chlorine-passivated silicon (001) surface with 2×1 periodicity, reaction GeH4(g) + Cl* → GeH3* + HCl(g) (exchange with a surface group; the two bonds swap partners) at a surface Ge atom next to Si, 2.36 nm² supercell by RPBE//r2SCAN+rVV10 (remark: not checked against measurements; includes a rearrangement after desorption) -> desorption energy E_des (gaseous product) -0.92 eV